a-InGaZnO4 (low density, 4.75 g/cc), Zn atom (bonded to 4 O at 1.87 to 2.42 Å), quenched sample no. 7, free of defects
functional: LAK on r2SCAN geometries
remark: such values missed their lab check; a learned potential made the glass
C_Q (e²qQ/h) of ⁶⁷Zn: 48.5 MHz